Computed values

## LiCuBr2, isolated sheet, -1% uniaxial strain in its plane, at right angles to a shortest lattice vector
DFT (LDA) results
energy relative to the unstrained cell: 0.237 meV/atom
uniaxial stress, positive in tension: -0.196 N/m